Calculated properties

With r²SCAN, we obtain for a neutral O vacancy in Sr2CdZnO2Se2 (space group P3m1) (site 1c at 2/3 1/3 0.54, O-rich) a formation energy of 4.05 eV. With r2SCAN with HSE06 band edges, we obtain for interstitial H in Mg2Al4Si5O18 (space group Cccm) (in the growth that favours it most) a defect formation energy of the +1 charge state for E_F at the valence band edge of -1.90 eV, a defect formation energy of the 0 charge state for E_F at the valence band edge of 2.96 eV and a defect formation energy of the -1 charge state for E_F at the valence band edge of 7.42 eV. Calculations on a dilute Rh solute in TaRu3 (space group P-6m2) with r²SCAN (remark: it replaces Ta; with a chemical potential of -1.07 eV for the replaced atom) yield a heat of solution with respect to the pure elemental solute of -2.26 eV. With r2SCAN+rVV10, we obtain for the (010) C28H22CuN8O6 surface (space group P-1) (top layer H, then O (out of CHO), H, half a plane of H, H, 2 N, C, CH (out of CHO) and O) a surface energy per unit area of 0.21 J/m2.